DFT results

| Crystal | Symmetry | Case | Theory | Remark | Result |
|---|---|---|---|---|---|
| HfZrO4 | Pc | C on O's site next to W on Hf's site, polar orthorhombic phase, Hf and Zr in alternate (001) planes, charge -1, at a 3-fold site of O, C1 symmetry, atom: the defect's C, with 1 W, 2 Zr and 1 O as neighbours | r²SCAN | - | Einstein frequency along the stiffest axis (all other atoms fixed) 998 cm^-1; ν̃_E (intermediate-stiffness axis, all other atoms fixed) 677 cm^-1; lowest principal Einstein frequency of the atom with the rest of the lattice held fixed 356 cm^-1 |
| PtSSe (S-Pt-Se upward) on SnS₂, AbC BaC stacked heterobilayer | - | sites lettered from the bottom, anions in capitals, strained to a common lattice | r²SCAN+rVV10 | not checked against measurements | E_VBM − E_vac (top-side vacuum, k at 0.31 of Γ→K) -5.718 eV; layer-projected weight of the valence band maximum (VBM) on layer 1 from the bottom 12 %; layer-projected weight of the valence band maximum (VBM) on layer 2 from the bottom 88 %; CB edge position (M point) vs. top vacuum level -4.635 eV; layer-resolved CBM weight (layer 1, numbered bottom to top) 97 %; layer-resolved CBM weight (layer 2, numbered bottom to top) 3 % |
| Al₂O₃ on InGa₃Zn₂O₈ (both amorphous) | - | O atom (bonded to 1 H at 1.00 Å, 1 Ga at 1.84 Å and 1 Zn at 2.02 Å; bonded to the added H; 0.7 Å into the amorphous InGa3Zn2O8 from the interface) at N on O's site with added H (charge +4; spin moment 2 μB; 0.4 Å into the amorphous InGa3Zn2O8 from the interface) in a stack | r²SCAN ΔSCF on HSE06 geometries | atoms' shifts narrowly missed their lab check; one small model of the interface; the mean of any spin-split line; includes a wider rearrangement of the stack; an unsure alignment | O 1s chemical shift relative to the same atom in the absence of the defect 1.98 eV |
| Cl-terminated Si₀.₅Ge₀.₅(100)-(2×1) (one Cl per dimer atom) | - | one impact of a neutral 50 eV Ar atom, incident at 55° from the normal, on a line that passes 1.64 Å from Cl 2.0 Å above the top and 1.44 Å from Cl 1.9 Å above the top, slab at 0 K, depths below the host's highest atom, negative above it | r²SCAN molecular dynamics | one trajectory, not a mean | slab kinetic energy at 26.8 fs 2.70 eV; slab kinetic energy at 31.2 fs 2.24 eV; slab kinetic energy at 38.9 fs 6.46 eV; slab kinetic energy at 46.4 fs 15.21 eV; slab kinetic energy at 63.3 fs 17.90 eV; slab kinetic energy at 81.2 fs 17.57 eV |
| Co at the Mo(110)/bilayer graphene coincidence interface | - | one solute atom per 1.12 nm², matched at 16:22 surface cells, rotated by 6.2°, graphene strained by -0.1% and -2.6% | r²SCAN+rVV10 | the same calculation in r2SCAN missed its lab check; an idealized interface, with no sites tried inside the graphene | Rice-Wang cohesion enhancement per segregant atom on the graphene fracture face (negative values indicate embrittlement) 3.92 eV; change in the ideal work of separation per unit area, solute on the graphene side of the fracture 0.56 J/m^2 |
| third transition state in the aqueous cleavage of the Si-N bond of Si(SiH3)3-NHSiH3 (a cluster model of silicon-rich nitride) by F⁻ | - | 3 further explicit waters, etchant at 1 mol/L, associative path; at this point: Si-N breaks | B3LYP-D4/C-PCM | the vibrations don't confirm a saddle | interatomic distance r(Si-N) for the bond to the departing group 2.665 Å; imaginary frequency magnitude 18 cm^-1 |
| MoN | #62 | P at a vacancy trap on the N sublattice, P next to 6 Mo and 6 N, including the vacancy's formation, P taken from PH3 with release of H2, removed N referred to the pure element | r²SCAN | not checked against measurements; the defect's cell may have distorted, which slightly raises its energy | solution energy without ZPE correction 2.32 eV; ZPE-corrected solution energy 2.16 eV |
| low quartz (SiO₂) | - | K interstitial (Kᵢ), charge 0, spin 1/2, about C1 symmetry, nucleus: O with 2 Si at 1.61 to 1.74 Å and 1 K at 2.40 Å, 1.74 Å from the atom with the most spin | r²SCAN on HSE06 geometries | this charge is never the stable one; in a test radical the isotropic part was over 25% off the all-electron value | isotropic ¹⁷O hyperfine constant A_iso -35.6 MHz; anisotropic ¹⁷O hyperfine coupling constant b (A∥ = a + 2b) -2.52 MHz |
| SiH2(NHtBu)2 adsorbed on bare Cu2O(111) | - | coverage 0.81 per nm², intact | ωB97M-V//r²SCAN+rVV10 | not checked against measurements; at best metastable, as a reacted form is lower in r2SCAN+rVV10 | adsorption energy, negative when adsorption is favourable -2.15 eV |
| Ti₂AlC | #194 | Ar at a vacancy trap on the Ti sublattice, Ar next to 5 Ti and 7 Al, one Al atom moved from its own site to a site of Ti | r²SCAN | rough, from a coarse k-mesh | trace of the relaxation volume tensor 4.1 Å³ |
| m-ZrO₂ | - | Hf-vacancy pair (Hf_Zr–Va_O), charge 0, on the O site with 4 Zr at 2.15 to 2.27 Å, atom: Zr with 6 O at 2.05 to 2.26 Å, 2.2 Å from the defect | r²SCAN | the vacancy's electrons may be shared out unevenly | Zr Bader charge q (ground state) 2.06 e; defect-induced change in the Bader charge on zirconium -0.60 e |
| a-In–Ga–Zn–O with cation ratio In:Ga:Zn = 1:1:4 | - | O atom (bonded to 2 In and 2 Zn; 3.45 Å from the defect) at an O vacancy (charge +2; the missing O was bonded to 2 In and 2 Zn; nearest metals Zn at 2.2 Å, Zn at 2.2 Å, Ga at 2.7 Å, In at 2.8 Å and In at 2.9 Å) | LAK on r²SCAN geometries | such values missed their lab check; a learned potential made the glass | ¹⁷O quadrupolar coupling constant C_Q -2.64 MHz |
| CuCl(110) | - | ligand transfer Cl* + Al(CH3)3 → CH3* + AlCl(CH3)2, which hands CH3 to a top Cu atom (originally bonded to 3 Cl), 1.60 nm² cell | HSE06-D3(BJ)//r²SCAN+rVV10 | not checked against measurements; the product has a lower form; the whole slab distorted, so it may not be the real surface | reaction energy from the strongest-bound state located to the separated products 1.92 eV |
| corundum (Al₂O₃) | - | Hf-Zr pair (Hf_Al–Zr_Al), charge +1, spin 1/2, about C3 symmetry, nucleus: O with 3 Al at 1.84 to 1.99 Å and 1 Zr at 2.02 Å, 2.02 Å from the atom with the most spin, mean of 3 alike | r²SCAN on HSE06 geometries | the sign means little, as η is near 1 | ¹⁷O quadrupole coupling constant 2.49 MHz |
| Co | #225 | Ti_Co-C_i pair, 108-site supercell, 3.05 Å apart, sharing 3 host neighbours, C beside 6 Co | r²SCAN | not checked against measurements; r2SCAN overstates cobalt's moment | E_b (positive if bound) 0.195 eV |
| interfacial N dangling bond backed by two Ga and one Al, with F added, in Si₃N₄ on the polar faces of Al₀.₂₅Ga₀.₇₅N | - | 1.0 Å into the Al0.25Ga0.75N from interface 2, the N face, (000-1), of Al0.25Ga0.75N against Si3N4 | HISS | one site in one model; the defect moves or rebonds away from this site; the site was built around H, so may be tight; a lower structure may be missing; the passivant doesn't stay bonded at the defect; a nearby site is lower; a lower state of another sort isn't counted; its depth differs with its charge; not checked against measurements | energy released on binding a free F atom when E_F lies at the top of the Al₀.₂₅Ga₀.₇₅N valence band 1.23 eV |
| rutile TiO2 with 2 Nd for Ti and 1 O vacancy in 16 formula units | - | lowest arrangement found, stress-free, space group P1, the ideal rutile cell's axes a ≤ b | LDA | the same calculation in r2SCAN+rVV10 missed its lab check; the rutile cell is partly reconstructed; the rutile cell can't hold a distortion that may lower it; the cell is polar, so this may be a frozen ferroelectric's response; undoped rutile TiO2 comes out much too soft | a-axis soft-mode contribution normalized to the a-axis ionic dielectric constant 0.15 |
| supported Fe_4 cluster on bare AlN(101̄0) | - | lowest heaped or upright form | r²SCAN+rVV10 | - | min. d(Fe–Fe), intracluster 2.31 Å; shortest distance to a surface N atom 1.94 Å; Q_Bader of the cluster -0.02 e; net spin magnetization of the cluster by Hirshfeld partitioning 12.1 Bohr magnetons; adhesion energy relative to the free cluster frozen in its supported geometry (positive = bound) 5.43 eV |
| InP | F-43m | under a constant hydrostatic pressure of 4 GPa, in tension along [100], other stresses relaxed, stress and strain counted from the hydrostatic state | r²SCAN | past the first instability in r2SCAN | true tensile stress at 25% strain 20.2 GPa |
| pristine (101̄0) surface of wurtzite ZnO | - | ordered monolayer of the amine C12H27N (R-NH2 → RNH2*, R = dodecyl) | BEEF-vdW on rev-vdW-DF2 geometries | not checked against measurements; a small difference, which magnifies errors | ΔE per added molecule (2.98 → 3.98 molecules/nm², ΔE < 0 favorable) -1.4 eV; ΔE per added molecule (3.98 → 4.47 molecules/nm², ΔE < 0 favorable) -0.9 eV |
| NbP | #109 | NbAs-type structure, in tension along [001], other stresses relaxed | r²SCAN | - | true tensile stress at 30% strain 36.3 GPa; true tensile stress at 32.5% strain 36.7 GPa; true tensile stress at 35% strain 36.6 GPa; true tensile stress at 37.5% strain 35.8 GPa |
| ZnO (space group P63mc) with 1.39% V occupancy of the Zn sites (5.9×10²⁰ V atoms per cm³) | - | periodic array of neutral dopants, at the undoped r2SCAN lattice, no spin-orbit coupling | r²SCAN | the same calculation in HSE06 missed its lab check | computed band gap change of the undoped host at the same electron concentration in a jellium background -0.012 eV; increase in the optical gap ΔE_g,opt (undoped host, equal electron density in jellium) 0.947 eV; optical mass m_opt with the donors replaced by host atoms and jellium at the same free-electron count 0.395 m_0; bare plasma frequency ω_p of the dopant-free host with equally many electrons in jellium 1.43 eV |
| an O vacancy with added N near the interface of GeO2 on Ge(001) | - | 0.4 Å into the amorphous GeO2 from interface 1 | r²SCAN | one site in one model; not checked against measurements | nitrogen binding energy (positive when bound, relative to the free atom) for a charge-conserving reaction at q = +1 4.56 eV; nitrogen binding energy (positive when bound, relative to the free atom) for a charge-conserving reaction at q = 0 4.16 eV; nitrogen binding energy (positive when bound, relative to the free atom) for a charge-conserving reaction at q = -1 4.91 eV; nitrogen binding energy referenced to the free atom for a Fermi level at the germanium valence band edge (positive when bound) 4.27 eV; E_b vs. free N atom (E_F at Ge midgap, positive if bound) 4.40 eV; binding energy relative to an isolated N atom with the Fermi level at the Ge conduction band minimum (positive = bound) 4.53 eV |
| a-In–Ga–Zn–O with cation ratio In:Ga:Zn = 3:1:2 | - | O atom (bonded to 3 In and 1 Zn; 3.87 Å from the defect) at interstitial H (charge -1; as a hydroxyl; nearest metals Ga at 2.4 Å, Ga at 2.5 Å, In at 2.6 Å, In at 2.7 Å and Zn at 3.2 Å) | LAK on r²SCAN geometries | such values missed their lab check; a learned potential made the glass; it may ionize in a larger cell; metals trap two of the electrons, and in HSE06 such forms are almost never as stable as charge +1 | ¹⁷O quadrupolar coupling constant C_Q 1.63 MHz |
| the reactant complex of the gas-phase protolysis MoBr4 + HCOOH → Mo(HCOO)Br3 + HBr | - | triplet | ωB97X-D3(BJ) | - | H-Br bond distance (bond that forms during the reaction) 2.33 Å; Mayer bond order of the new H–Br bond made by the reaction 0.10 |
| the reaction SiH3N(CH3)2* → SiH2N(CH3)2* + H* on Ni/Si-terminated NiSi(111) precovered with 1.9 (Cp) per nm² | - | 1.54 nm² cell | RPBE//rev-vdW-DF2 | the saddle has no imaginary mode on a rigid slab; the saddle is mainly another motion than the bond's breaking; the clean surface's cell may differ in width; the clean surface's value is doubtful | ΔE_a,app (covered − clean), with gas-phase reference states 0.61 eV |
| the reaction CH3CH2I* → CH2CH2I* + H* on Ru(0001) precovered with 3.1 Me-amd per nm² | - | 1.59 nm² cell, Me-amd: N,N'-dimethylacetamidinate | harmonic transition-state theory on optB88-vdW//rev-vdW-DF2 | the same calculation in rev-vdW-DF2 missed its lab check on clean surfaces' barriers; only an estimate, as no saddle converged; may be too fast, as any rise to the separated fragments isn't counted; a reactant or product has no intact minimum; further bonds break past the saddle | 200 °C forward rate constant, log10(k/s⁻¹) 4.4; 300 °C forward rate constant, log10(k/s⁻¹) 5.8; 400 °C forward rate constant, log10(k/s⁻¹) 6.8 |
| Cl_O in amorphous In-Ga-Zn-O (In:Ga:Zn = 1:1:2) | - | at an O site originally bonded to Zn at 1.94 Å, Zn at 2.00 Å, In at 2.12 Å, Ga at 2.14 Å, Fermi level at the conduction band minimum, against ½Cl2 and ½O2 | DD-PBE0 | a learned potential made the glass; not checked against measurements; one site in one model; includes a lasting rearrangement of the glass | defect formation energy E^f[X^q] for q = +1 1.93 eV |
| second transition state in the aqueous oxidation of the Si-Si bond of SiF3-SiH3 (a cluster model of silicon) by H2O2 with F⁻ | - | 3 further explicit waters, etchant at 1 mol/L, its parts already together, multistep oxidation; at this point: Si-O forms and 2 H transfers | ωB97M-V/SMD//B3LYP-D4 | - | Wiberg bond index of the Si–Si bond to the leaving group 0.79; IAO partial charge of the central Si 1.66 e; partial charge on the leaving silicon from intrinsic atomic orbital analysis 0.20 e; Wiberg bond order of the Si–O bond being formed 0.47 |
| reaction ZrCp2* + H* → Zr(Cp)* + CpH* on Al-terminated D023-ZrAl3(110) | - | - | RPBE//rev-vdW-DF2 | the path may rise further; only an estimate, as no saddle converged | barrier height from the separately adsorbed reactants 0.99 eV |
| bare anatase TiO2(101) | - | N atom (bonded to 2 H and C, and to Ti of the surface) of intact adsorbed aniline, coverage 0.86 per nm² | r²SCAN+rVV10 | - | length of the shortest nitrogen–hydrogen bond 1.01 Å; maximum N–H bond length 1.02 Å; bonded N–C distance 1.43 Å; d(N–Ti_surf) 2.34 Å; height relative to the topmost heavy atom of the surface before adsorption 1.4 Å |
| O vacancy at the 180° domain boundary on the (010) plane in polar Pca2₁ HfO₂ | - | with the tetragonal pattern kept and the polar layers in register, at -2% biaxial strain across the polar axis, charge +2, defect at (0.25, 0.75, 0.25) of the non-polar parent's cell, 3-fold O site, one defect per 52 Å² of wall, wall moving with oxygen staying in its cation tetrahedron | r²SCAN on r²SCAN+rVV10 geometries | not checked against measurements; the periodic cell distorts the wall's potential step; the wall slides freely from some places; uncorrected for its images' field, which can attract the wall | highest overall energy barrier for domain-wall motion past the defect in the easier direction 0.880 eV; overall energy barrier for the domain wall to pass the defect, harder direction 0.904 eV |